DFT results

- AlAu3Ge4Sr2 (P-4m2), uniaxial ε_[001] = +1.6%, ε_⊥ = 0: DFT-PBEsol calculated energy band gap 0.00 eV
- Ir7Zr (Fm-3m): WC calculated energy band gap 0.00 eV